{"compound": "orthorhombic CsRbSbF5", "space_group": "Amm2", "method": "PBEsol", "volume [Å3/atom]": 20.3}